First-principles data

ordered Mo0.75W0.25Te2, 2D form by revPBE (remark: doubtful: it includes the strain energy of another functional's geometry) -> energy of mixing from MoTe2 and WTe2 as such sheets -0.348 meV/atom